DFT results

DFT-PBEsol gives a neutral O vacancy in ZrGeO4 in I41/a (24-atom cell) a largest displacement of a host atom of 0.346 Å.
DFT-PBE predicts that the (0001) surface of C40 chromium disilicide (10.6 Å thick) (remark: doubtful) has a nearest-neighbor distance averaged over all atoms of 2.407 Å, a vertical distance between the film's topmost and bottommost nuclei of 8.582 Å and a separation of the closest pair of atoms of 2.340 Å.